Computed values

hexagonal BeO (beryllium oxide) in P63/m, no. 176, H_i^{0} center, 36-atom simulation cell, Be-rich chemical potentials by PET-OMat-S (machine-learned potential) → formation enthalpy 2.5 eV
tetragonal Al2Te3 (aluminum telluride) in I41md, no. 109, V_Te^{0} center (3-fold site), 40-atom simulation cell, Te-rich chemical potentials by r2SCAN+D3(BJ) (remark: doubtful: it includes the strain energy of another functional's geometry) → formation enthalpy 3.0 eV
MgRh2Ga4 in P42/mnm, neutral Ga vacancy, 28-atom cell, from the pure elements by DFT (LDA) (remark: doubtful: it includes the strain energy of another functional's geometry) → formation enthalpy 1.8 eV
Sc3Si5 in P1, neutral Sc vacancy (8-fold site), 32-atom cell, Si-rich by DFT-PBEsol → formation enthalpy 1.9 eV
monoclinic SbSI (antimony sulfoiodide) in C2/m, no. 12, He_i^{0} center, supercell size: 36 atoms, reference: pure elements by DFT (LDA) (remark: doubtful: it includes the strain energy of another functional's geometry) → formation enthalpy 0.2 eV
monoclinic Na2Li2IrO4 in C2/m, no. 12, V_O^{0} center (3-fold site), supercell size: 27 atoms, reference: pure elements by DFT (LDA) (remark: doubtful: it includes the strain energy of another functional's geometry) → formation enthalpy 4.4 eV
cubic Ir2ZnGa in Fm-3m, no. 225, V_Ga^{0} center, supercell size: 32 atoms, reference: pure elements by PET-OMAD-S (machine-learned potential) → formation enthalpy 3.5 eV
tetragonal ordered Sn0.25Ge0.75 in I-42d, no. 122, H_i^{0} center, 32-atom simulation cell, Ge-rich chemical potentials by r2SCAN+SOC (remark: doubtful: it includes the strain energy of another functional's geometry) → formation enthalpy 1.5 eV
tetragonal Sr2MgRh4Ge3 in P-4m2, no. 115, Ge_Rh^{0} center (site 2 of 3), supercell size: 30 atoms, reference: pure elements by optB86b-vdW (remark: doubtful: it includes the strain energy of another functional's geometry) → formation enthalpy 1.7 eV
MgIn2Se4 in Fd-3m, neutral Se vacancy, 28-atom cell, from the pure elements by DFT-HSE06 (remark: doubtful: it includes the strain energy of another functional's geometry) → formation enthalpy 2.6 eV
Hf4NbC4 in I4/m, neutral Ne interstitial, 36-atom cell, from the pure elements by r2SCAN+D3(BJ)-ATM (remark: doubtful: it includes the strain energy of another functional's geometry) → formation enthalpy 3.8 eV
hexagonal Ti3Rh2In3 in P-62m, no. 189, Rh_Ti^{0} center, supercell size: 24 atoms, reference: pure elements by optPBE-vdW (remark: doubtful: it includes the strain energy of another functional's geometry) → formation enthalpy 0.9 eV